Computed values

HSE06-D3//r2SCAN+rVV10 gives HCl adsorbed on Si(100)-(2×1), with one OH and one H on each dimer, and every OH on the same side of the row (coverage 0.85 per nm², intact) (remark: not checked against measurements) an adsorption energy (negative if bound) of -0.54 eV.
ωB97M-V//r2SCAN+rVV10 predicts that SiMe4 adsorbed on α-cristobalite SiO2(101) with 4.9 single silanols per nm² (coverage 0.61 per nm², intact) (remark: the same calculation in r2SCAN+rVV10 missed its lab check) has an adsorption energy (negative if bound) of -0.45 eV.
RPBE-D3//r2SCAN+rVV10 gives SF6 adsorbed on bare GaN(10-10) (coverage 1.01 per nm², intact) (remark: not checked against measurements; at best metastable, as a reacted form is lower in r2SCAN+rVV10) an adsorption energy (negative if bound) of -0.22 eV.
RPBE//rev-vdW-DF2 predicts that HCHO adsorbed on Mo(111) (remark: the same calculation in rev-vdW-DF2 missed its lab check) has an adsorption energy E_ads (negative = bound) of -1.49 eV and a reaction energy to form it from the gases CH₄, H₂O and H₂ of 0.88 eV.
ωB97M-V//r2SCAN+rVV10 gives NF₃ on Si₀.₅Ge₀.₅(100)-(2×1):Cl, one Cl on every dimer atom (molecularly adsorbed at 0.82 per nm²) (remark: not checked against measurements; one random arrangement of the alloy; at best metastable, as a reacted form is lower in r2SCAN+rVV10) an adsorption energy (negative if bound) of -0.16 eV.
HSE06-D3//r2SCAN+rVV10 gives acetic acid adsorbed on fluorinated α-Al2O3(0001), with 15.3 bridging F per nm² (molecularly adsorbed at 0.73 per nm²) (remark: not checked against measurements) an adsorption energy (negative if bound) of -0.31 eV.
RPBE-D3//r2SCAN+rVV10 gives benzene adsorbed on bare Ge(100), with buckled dimers (p(2×2)) (molecularly adsorbed at 0.78 per nm²) (remark: the same calculation in r2SCAN+rVV10 missed its lab check) an adsorption energy (negative if bound) of -0.15 eV.
r2SCAN+rVV10 predicts that EtNH2 adsorbed on amorphous HfO2 with 6.7 OH per nm² (molecularly adsorbed at 0.84 per nm²) (remark: not checked against measurements; one small patch, and a learned potential made the glass) has an adsorption energy (negative if bound) of -1.35 eV.
HSE06-D3//r2SCAN+rVV10 gives HfCl₄ on the bare (111) surface of bixbyite In₂O₃ (molecularly adsorbed at 0.56 per nm²) (remark: not checked against measurements; partly dissociated, with a bond stretched by over 18%; at best metastable, as a reacted form is lower in r2SCAN+rVV10) an adsorption energy (negative if bound) of -3.06 eV.
rev-vdW-DF2 gives C₂H₆ adsorbate on the clean (111) surface of copper (molecularly adsorbed at 1.14 per nm²) (remark: the same calculation in r2SCAN+rVV10 missed its lab check) an adsorption energy (negative if bound) of -0.20 eV.
ωB97M-V//r2SCAN+rVV10 predicts that C₂H₄ on fluorinated wurtzite ZnO(101̄0), surface F density 11.9 × 10¹⁴ cm⁻² (molecularly adsorbed at 0.75 per nm²) (remark: not checked against measurements; the surface is metastable, as it has a lower form; a bond of the surface opens) has an adsorption energy (negative if bound) of -0.64 eV.
r2SCAN+rVV10//rev-vdW-DF2 gives W(CH3)6 adsorbed on W(110) (remark: the same calculation in rev-vdW-DF2 missed its lab check) an adsorption energy E_ads (negative = bound) of -1.05 eV and an E_form (ref. W(s), CH₄(g), H₂(g)) of 6.45 eV.
RPBE-D3//r2SCAN+rVV10 gives HF adsorbed on a free monolayer of MoSe2 (coverage 0.66 per nm², intact) (remark: not checked against measurements) an adsorption energy (negative if bound) of -0.15 eV.
ωB97M-V//r2SCAN+rVV10 gives CHF3 adsorbed on fluorinated monoclinic ZrO2(-111), with 18.0 F per nm² (coverage 0.75 per nm², intact) (remark: not checked against measurements; the surface is metastable, as it has a lower form) an adsorption energy (negative if bound) of -0.43 eV.
r2SCAN+rVV10 predicts that Sn(NMe2)4 adsorbed on bare AlN(10-10) (molecularly adsorbed at 0.59 per nm²) (remark: not checked against measurements; at best metastable, as a reacted form is lower in r2SCAN+rVV10) has an adsorption energy (negative if bound) of -5.32 eV.
HSE06-D3//r2SCAN+rVV10 predicts that AlHMe2 adsorbed on β-Si3N4(0001) with 6.0 NH2 and 6.0 NH per nm² (molecularly adsorbed at 0.67 per nm²) (remark: not checked against measurements; counts from the monomer, though the vapour can be largely dimers) has an adsorption energy (negative if bound) of -1.72 eV.